DFT results

bcc Fe (No. 229) by PBE => net magnetic moment μ 2.17 μB/atom [experiment: saturation moment per atom = 2.22 μB (from saturation magnetisation)]
rhombohedral Pb2MgTeO6 (No. 148) by r²SCANh => net magnetic moment μ 0.00 μB/atom
monoclinic AuTeBr (No. 14) by r²SCAN+D4 => net magnetic moment μ 0.00 μB/atom
triclinic HfNbRh4B4 (No. 1) by r2SCAN => net magnetic moment μ 0.00 μB/atom
PaCuAs2 (P4/nmm) by r2SCAN => net magnetic moment μ 0.00 μB/atom
Li2BaTe2 (I4/mmm) by HSEsol => net magnetic moment μ 0.00 μB/atom
triclinic Rb4Cr3Cl10 (No. 2) by r²SCAN+U+rVV10 => net magnetic moment μ 0.00 μB/atom
monoclinic PtO2 (No. 14) by r²SCAN+rVV10 => net magnetic moment μ 0.00 μB/atom
tetragonal YBeC (No. 129) by r2SCAN => net magnetic moment μ 0.00 μB/atom
trigonal MnTi2Br6 (No. 162) by r²SCAN+U+rVV10 => net magnetic moment μ 0.00 μB/atom
monoclinic Na4CaMo2S6 (No. 5) by r2SCAN => net magnetic moment μ 0.00 μB/atom
orthorhombic VCoNi (No. 44) by r2SCAN => net magnetic moment μ 0.00 μB/atom
LuB2C2 (I4/mcm) by r2SCAN => net magnetic moment μ 0.00 μB/atom
tetragonal CuHfNS (No. 129) by r2SCAN => net magnetic moment μ 0.00 μB/atom
orthorhombic Sr2SeI2 (No. 62) by r²SCAN+rVV10 => net magnetic moment μ 0.00 μB/atom
monoclinic BaMnFeOSe2 (No. 11) by r2SCAN => net magnetic moment μ 0.00 μB/atom
orthorhombic Co2Pt (No. 71) by r2SCAN => net magnetic moment μ 1.45 μB/atom
orthorhombic K2NiF5 (No. 55) by r²SCAN+U => net magnetic moment μ 0.00 μB/atom
hexagonal LiMn6Ge4Sb2 (No. 191) by r2SCAN => net magnetic moment μ 1.40 μB/atom
tetragonal Sr2MgMn2P2O2 (No. 139) by r²SCANh => net magnetic moment μ 0.00 μB/atom
monoclinic MgCrF4 (No. 9) by r²SCAN+U => net magnetic moment μ 0.00 μB/atom
orthorhombic Cu2FeO3 (No. 36) by r2SCAN => net magnetic moment μ 0.00 μB/atom
hexagonal DyPt3B2 (No. 191) by PBE (remark: 4f moments left out) => net magnetic moment μ 0.03 μB/atom
cubic AgFeIn4O8 (No. 216) by r²SCAN+U => net magnetic moment μ 0.00 μB/atom